DFT results

According to HSE06, intermetallic TaNb3Ru5Co (Cm) (remark: doubtful: it includes the strain energy of another functional's geometry) has an energy of mixing from Nb4Ru5Co and Ta4Ru5Co in the C2/m structure of -1.210 meV/atom.